DFT results

NiPdPt2Si4 (No. 6) by MACE-MPA-0 (machine-learned potential) -> Voigt–Reuss–Hill shear modulus 67.25 GPa, isotropic Young's modulus in the Voigt–Reuss–Hill (VRH) scheme 177.4 GPa, Poisson's ratio (Hill) 0.319, v_L (polycrystal) 5.126 km s⁻¹, polycrystalline transverse sound velocity 2.643 km s⁻¹, θ_D from elastic constants 362.2 K